Calculated properties

CoRb2Br4 (Pnma) by r2SCAN+U+rVV10 => formation energy -1.46 eV/atom
Ga3AuHf3 (C2/m) by r2SCAN => formation energy -0.56 eV/atom
PbBaSi3O9 (P-6c2) by r2SCAN => formation energy -2.67 eV/atom
Mg2CdO6S (P-1) by r2SCAN => formation energy -2.08 eV/atom
AgPdLa4 (P4/mcc) by r2SCAN => formation energy -0.35 eV/atom
CuNi2Mg3 (Cmmm) by r2SCAN => formation energy -0.07 eV/atom
NbZr2Te6 (C2/m) by r2SCAN+rVV10 => formation energy -0.84 eV/atom
LaMnGa4 (Pmma) by r2SCAN => formation energy -0.42 eV/atom
GaPd6Ba2Ge (C2/m) by r2SCAN => formation energy -0.66 eV/atom
PtPd6Ni2 (C2/m) by r2SCAN => formation energy -0.01 eV/atom
Al3Nb4Y2C3 (C2/c) by r2SCAN => formation energy -0.65 eV/atom
CoZr2H5 (P4/ncc) by r2SCAN => formation energy -0.47 eV/atom
Cu2Pt2La3Si4 (Immm) by r2SCAN => formation energy -0.87 eV/atom
AlMgCu2Te4 (I-42m) by r2SCAN+rVV10 => formation energy -0.43 eV/atom
LuMo6S8 (R-3) by r2SCAN => formation energy -1.03 eV/atom
TcAgCsBr6 (P312) by r2SCAN+rVV10 => formation energy -0.85 eV/atom
In2Au3Ca (P6/mmm) by r2SCAN => formation energy -0.41 eV/atom
Sn8Au5Pd (I-4) by r2SCAN => formation energy -0.03 eV/atom
W3VTa2 (P4/mmm) by r2SCAN => formation energy -0.07 eV/atom
SnAg4Ca5 (P4/mmm) by r2SCAN => formation energy -0.37 eV/atom
Ru2Ca2Ge2C (C2/m) by r2SCAN => formation energy -0.57 eV/atom
Na2CaNpTe4 (P2/m) by r2SCAN+rVV10 => formation energy -1.35 eV/atom
GaGd3Cl3 (Pm-3m) by r2SCAN+rVV10 => formation energy -1.78 eV/atom
FeLuH5 (Cmcm) by r2SCAN => formation energy -0.40 eV/atom
VGaCs2F6 (R-3m) by r2SCAN+U => formation energy -2.87 eV/atom
Rh2Zn5 (Pbam) by r2SCAN => formation energy -0.41 eV/atom
Y4GeSe2 (Cmcm) by r2SCAN+rVV10 => formation energy -1.49 eV/atom
Pt7Mg4Si6 (Im-3m) by r2SCAN => formation energy -0.82 eV/atom
Pd3CaB (Cmcm) by r2SCAN => formation energy -0.56 eV/atom
TiNiLi2O4 (P2/m) by r2SCAN+U => formation energy -2.43 eV/atom
LaCu2SnN (Cmcm) by r2SCAN => formation energy -0.54 eV/atom
Cs4Au7Sn2 (R-3m) by r2SCAN => formation energy -0.42 eV/atom